DFT results

| Compound | Space group | Functional | Result |
|---|---|---|---|
| Sc2ZrCo | P4/mmm, #123 | DFT (r2SCAN) | average partial charge on scandium by Bader partitioning 1.27 e; average partial charge on zirconium by Bader partitioning -0.66 e; average partial charge on cobalt by Bader partitioning -1.89 e |
| La6AsP2Te3 | C2/m | r²SCAN+rVV10 | average partial charge on lanthanum by Bader partitioning 1.60 e; average partial charge on arsenic by Bader partitioning -1.79 e; average partial charge on phosphorus by Bader partitioning -1.89 e; average partial charge on tellurium by Bader partitioning -1.34 e |
| Cu3CrSe4 | I-42m, #121 | DFT (r2SCAN) | average partial charge on copper by Bader partitioning 0.49 e; average partial charge on chromium by Bader partitioning 1.19 e; average partial charge on selenium by Bader partitioning -0.67 e |
| Pt15CuZn4 | P4/mmm | DFT (r2SCAN) | average partial charge on platinum by Bader partitioning -0.25 e; average partial charge on copper by Bader partitioning 0.52 e; average partial charge on zinc by Bader partitioning 0.82 e |
| SrScInBr6 | P-31c, #163 | r²SCAN+rVV10 | average partial charge on strontium by Bader partitioning 1.59 e; average partial charge on scandium by Bader partitioning 1.93 e; average partial charge on indium by Bader partitioning 0.79 e; average partial charge on bromine by Bader partitioning -0.72 e |
| SrAgScTe2Se | Cmcm, #63 | r²SCAN+rVV10 | average partial charge on silver by Bader partitioning 0.08 e; average partial charge on strontium by Bader partitioning 1.50 e; average partial charge on scandium by Bader partitioning 1.74 e; average partial charge on tellurium by Bader partitioning -1.09 e; average partial charge on selenium by Bader partitioning -1.13 e |
| Ba2Mg3 | Fdd2, #43 | DFT (r2SCAN) | average partial charge on barium by Bader partitioning 0.98 e; average partial charge on magnesium by Bader partitioning -0.65 e |
| Y5Co2 | C2/c, #15 | DFT (r2SCAN) | average partial charge on yttrium by Bader partitioning 1.07 e; average partial charge on cobalt by Bader partitioning -2.67 e |
| C10H9CuN3O6PV | P-1, #2 | r²SCAN+rVV10 | average partial charge on copper by Bader partitioning 1.23 e; average partial charge on vanadium by Bader partitioning 2.24 e; average partial charge on carbon by Bader partitioning 0.30 e; average partial charge on phosphorus by Bader partitioning 3.86 e; average partial charge on oxygen by Bader partitioning -1.28 e; average partial charge on nitrogen by Bader partitioning -1.33 e |
| Ag2CdIn2 | C2/m, #12 | DFT (r2SCAN) | average partial charge on silver by Bader partitioning -0.37 e; average partial charge on cadmium by Bader partitioning 0.25 e; average partial charge on indium by Bader partitioning 0.24 e |
| MgTa3S6 | P6_322, #182 | DFT (r2SCAN) | average partial charge on magnesium by Bader partitioning 1.71 e; average partial charge on tantalum by Bader partitioning 1.71 e; average partial charge on sulfur by Bader partitioning -1.14 e |
| Sc2Rh5SnB2 | P4/mbm, #127 | DFT (r2SCAN) | average partial charge on scandium by Bader partitioning 1.67 e; average partial charge on rhodium by Bader partitioning -0.71 e; average partial charge on tin by Bader partitioning 0.49 e; average partial charge on boron by Bader partitioning -0.14 e |
| HfTiZn6 | P4/mmm | DFT (r2SCAN) | average partial charge on hafnium by Bader partitioning 1.37 e; average partial charge on titanium by Bader partitioning 1.24 e; average partial charge on zinc by Bader partitioning -0.43 e |
| CuMg30MnO32 | P4/mmm, #123 | r²SCAN+U | average partial charge on copper by Bader partitioning 1.07 e; average partial charge on magnesium by Bader partitioning 1.74 e; average partial charge on manganese by Bader partitioning 1.52 e; average partial charge on oxygen by Bader partitioning -1.72 e |
| C11H13ON4Cl | P1, #1 | r²SCAN+rVV10 | average partial charge on carbon by Bader partitioning 0.23 e; average partial charge on hydrogen by Bader partitioning 0.13 e; average partial charge on oxygen by Bader partitioning -1.20 e; average partial charge on nitrogen by Bader partitioning -0.70 e; average partial charge on chlorine by Bader partitioning -0.26 e |
| VOTe | Pmmn, #59 | r²SCAN+rVV10 | average partial charge on vanadium by Bader partitioning 1.70 e; average partial charge on oxygen by Bader partitioning -1.19 e; average partial charge on tellurium by Bader partitioning -0.51 e |
| Co3B | I-4 | DFT (r2SCAN) | average partial charge on cobalt by Bader partitioning 0.17 e; average partial charge on boron by Bader partitioning -0.50 e |
| ZrAuZn2 | Cmcm, #63 | DFT (r2SCAN) | average partial charge on zirconium by Bader partitioning 1.62 e; average partial charge on gold by Bader partitioning -1.45 e; average partial charge on zinc by Bader partitioning -0.08 e |
| CsUVO6 | P2_1/c, #14 | DFT (r2SCAN) | average partial charge on cesium by Bader partitioning 0.92 e; average partial charge on uranium by Bader partitioning 3.06 e; average partial charge on vanadium by Bader partitioning 2.28 e; average partial charge on oxygen by Bader partitioning -1.04 e |
| CrFeSi2 | P2_1, #4 | DFT (r2SCAN) | average partial charge on chromium by Bader partitioning 0.50 e; average partial charge on iron by Bader partitioning -0.27 e; average partial charge on silicon by Bader partitioning -0.11 e |
| InVTe2O8 | P2_1/c, #14 | r²SCAN+rVV10 | average partial charge on indium by Bader partitioning 2.05 e; average partial charge on vanadium by Bader partitioning 2.27 e; average partial charge on tellurium by Bader partitioning 2.47 e; average partial charge on oxygen by Bader partitioning -1.16 e |
| Ca4Au3Ga | Pmm2, #25 | DFT (r2SCAN) | average partial charge on calcium by Bader partitioning 1.38 e; average partial charge on gold by Bader partitioning -1.49 e; average partial charge on gallium by Bader partitioning -1.03 e |
| MoIr2Zn2 | Cmmm | DFT (r2SCAN) | average partial charge on molybdenum by Bader partitioning 0.98 e; average partial charge on iridium by Bader partitioning -0.79 e; average partial charge on zinc by Bader partitioning 0.30 e |
| Sc6MgPd5 | Immm, #71 | DFT (r2SCAN) | average partial charge on scandium by Bader partitioning 1.52 e; average partial charge on magnesium by Bader partitioning 1.23 e; average partial charge on palladium by Bader partitioning -2.08 e |
| LaInGeSe4 | P2_1, #4 | r²SCAN+rVV10 | average partial charge on lanthanum by Bader partitioning 1.86 e; average partial charge on indium by Bader partitioning 0.69 e; average partial charge on germanium by Bader partitioning 0.96 e; average partial charge on selenium by Bader partitioning -0.88 e |
| Ca2Fe2O7 | Imma, #74 | r²SCAN+U | average partial charge on calcium by Bader partitioning 1.61 e; average partial charge on iron by Bader partitioning 2.02 e; average partial charge on oxygen by Bader partitioning -1.04 e |
| Ba2CaWN4 | Fddd, #70 | DFT (r2SCAN) | average partial charge on barium by Bader partitioning 1.43 e; average partial charge on calcium by Bader partitioning 1.47 e; average partial charge on tungsten by Bader partitioning 2.26 e; average partial charge on nitrogen by Bader partitioning -1.65 e |
| CsBaTaSe4 | P21/m | r²SCAN+rVV10 | average partial charge on cesium by Bader partitioning 0.82 e; average partial charge on barium by Bader partitioning 1.47 e; average partial charge on tantalum by Bader partitioning 1.79 e; average partial charge on selenium by Bader partitioning -1.02 e |
| YTa6Sn6 | P6/mmm, #191 | DFT (r2SCAN) | average partial charge on yttrium by Bader partitioning 1.61 e; average partial charge on tantalum by Bader partitioning 0.41 e; average partial charge on tin by Bader partitioning -0.68 e |
| Pd4InGa3 | R3, #146 | DFT (r2SCAN) | average partial charge on palladium by Bader partitioning -0.55 e; average partial charge on indium by Bader partitioning 0.67 e; average partial charge on gallium by Bader partitioning 0.51 e |
| Cs3Rb4AgF8 | C2/m, #12 | DFT (r2SCAN) | average partial charge on cesium by Bader partitioning 0.89 e; average partial charge on rubidium by Bader partitioning 0.89 e; average partial charge on silver by Bader partitioning 0.73 e; average partial charge on fluorine by Bader partitioning -0.87 e |
| ErNiGe2 | Immm | DFT (r2SCAN) | average partial charge on erbium by Bader partitioning 1.61 e; average partial charge on nickel by Bader partitioning -0.57 e; average partial charge on germanium by Bader partitioning -0.52 e |